DFT results

a-HfO2 (6.7 OH/nm²), HfCl4 adsorbed on a full inhibitor layer of benzoic acid (bound by PhCOOH + OH* → C7H5O2* + H2O; 5.0 per nm²), 1.19 nm² cell by transition-state theory on optB88-vdW//r2SCAN+rVV10 (remark: not checked against measurements; one patch of a glass that a learned potential made; with estimated vibrations) => log10[k_des,mol (s⁻¹)] at 150 °C 11.1, log10[k_des,mol (s⁻¹)] at 250 °C 12.1, log10[k_des,mol (s⁻¹)] at 350 °C 12.8
Ru(0001) with a (2×2) overlayer of 0.25 ML O in hcp hollow sites, MoO2Cl2 adsorbed on a full inhibitor layer of butanethiol (bound by BuSH → C4H9S* + ½ H2; 5.7 per nm²), 1.76 nm² cell by transition-state theory on r2SCAN+rVV10 (remark: not checked against measurements; with estimated vibrations) => Arrhenius activation energy of molecular desorption at 400 °C 0.46 eV, log10 of the desorption prefactor of the molecularly adsorbed species in s⁻¹ at 400 °C 16.4, log10[k_des,mol (s⁻¹)] at 250 °C 11.9, log10[k_des,mol (s⁻¹)] at 400 °C 13.0
bare W(110), AlCl3 adsorbed on a full inhibitor layer of butanethiol (bound by BuSH → C4H9S* + ½ H2; 6.1 per nm²), less one molecule per cell,, 1.48 nm² cell by r2SCAN+rVV10 (remark: it binds more strongly between the inhibitors; the reference layer relaxed to a lower form) => d(Al_mol···H_inh), shortest 2.11 Å, vertical distance of the precursor's Al above the undisturbed layer's highest heavy atom 1.2 Å, net Bader charge of the adsorbed molecule 0.01 e
a-SiO2 (4.1 OH/nm²), bis(ethylcyclopentadienyl)ruthenium adsorbed on a full inhibitor layer of (tert-butyl)(dimethylamino)dimethylsilane (bound by SiMe2(tBu)(NMe2) + H* → SiC6H15* + C2H7N; 2.1 per nm²), 1.45 nm² cell, gas at 10 Pa by transition-state theory on r2SCAN+rVV10 (remark: not checked against measurements; one patch of a glass that a learned potential made; the slab has a lower form; with estimated vibrations) => lg θeq for molecular adsorption at 250 °C, with no reactions considered -7.4
pristine TiN(100), reaction [C5H7O2]* + RuCpEt(CO)2 → [C5H7O2]Ru(C5H5)Et(CO)* + CO (RuCpEt(CO)2 = dicarbonyl(cyclopentadienyl)(ethyl)ruthenium) at a full inhibitor layer of acetylacetone (enol) (bound by Hacac → C5H7O2* + ½ H2; 3.4 per nm²), less one molecule per cell,, 1.78 nm² cell, gas at 10 Pa by transition-state theory on optB88-vdW//r2SCAN+rVV10 (remark: not checked against measurements; from a constrained structure, not a true saddle; its electronic state is in doubt; other bonds change too; the final products' energy is unknown; with estimated vibrations) => log10 of the site-normalised net rate (s⁻¹) at 150 °C, parallel reactions not considered -32.5, log10 of the site-normalised net rate (s⁻¹) at 250 °C, parallel reactions not considered -26.7, log10 of the site-normalised net rate (s⁻¹) at 350 °C, parallel reactions not considered -22.7
bare Cu(111), HfCl4 adsorbed on a full inhibitor layer of phenol (bound by phenol → C6H5O* + ½ H2; 4.7 per nm²), 1.48 nm² cell by rev-vdW-DF2//r2SCAN+rVV10 (remark: not checked against measurements) => molecular E_ads, negative for exothermic adsorption -0.35 eV
pristine Mo(110), MoF6 adsorbed on a full inhibitor layer of butanethiol (bound by BuSH → C4H9S* + ½ H2; 5.9 per nm²), less one molecule per cell,, 1.54 nm² cell, gas at 10 Pa by transition-state theory on r2SCAN+rVV10 (remark: not checked against measurements; with estimated vibrations) => lg θeq for molecular adsorption at 400 °C, with no reactions considered 0.0
wurtzite CoO(0001) with 5.7 bridging OH per nm² (a model of cobalt's native oxide), carrying the product of RuCp2 → C10H9Ru* + H* (by C-H scission, and then H2O leaves to the gas, taking the surface's OH with it), H2 adsorbed, 1.40 nm² cell by r2SCAN+rVV10 (remark: the precursor's own reaction is doubtful) => adsorption-induced dipole moment per cell, positive if its positive end points away from the surface 0.00 e Å, zero-point correction to the adsorption energy, ΔE_ZPE 0.06 eV, harmonic adsorption entropy at 250 °C and 1 bar -78 J/(mol K)
H–Si(110) (every top-layer Si singly H-terminated), bis(cyclopentadienyl)ruthenium adsorbed, 1.25 nm² cell by HSE06-D3(BJ)//r2SCAN+rVV10 (remark: not checked against measurements) => molecular E_ads, negative for exothermic adsorption -0.53 eV
amorphous Ta2O5 with adsorbed O-Ru(EtCp)* (OH density 4.7 per nm²) from the reaction of Ru(EtCp)(NC4H4) with O-H* that releases pyrrole (C4H4NH), reaction Ru(EtCp)* + H2 → RuH* + EtCpH, 1.27 nm² cell by r2SCAN+rVV10 (remark: not checked against measurements; one patch of a glass that a learned potential made; the slab has a lower form) => energy of the adsorbed products relative to the separated reactants -0.03 eV, reaction energy including product desorption, relative to the separated reactants 2.08 eV, energy of desorption of the volatile product 2.12 eV